* BaCaO6Ti2 (Amm2): r2SCAN+rVV10 formation energy -3.5 eV per atom
* Sc4Au3Al (R-3m): r2SCAN+rVV10 (remark: with spin-orbit coupling) energy above competing phases 34 meV/atom